Simulation summary

MgZrSe2 in P63/mmc by MACE-MPA-0+D3(BJ) (machine-learned potential) (remark: without LO-TO splitting) → highest-frequency Γ mode without LO–TO splitting 245 cm⁻¹